{"formula": "ZrFePdSi2", "sg": "I-4m2", "xc": "WC", "N(E) within ~0.2 eV of EF [states/eV per atom]": 0.551}